Calculated properties

NiMnTe (space group F-43m) | PBE | D_calc: 7.42 g/cm³ | energy above the convex hull of competing phases: 91 meV atom⁻¹ | cohesive energy (E_coh): 3.78 eV atom⁻¹ | total DOS at the Fermi energy: 0.02 per eV per atom
Li7AlSi2 (space group P21/m) | PBE | D_calc: 1.48 g/cm³ | energy above the convex hull of competing phases: -7 meV atom⁻¹ | cohesive energy (E_coh): 2.64 eV atom⁻¹ | total DOS at the Fermi energy: 0.18 per eV per atom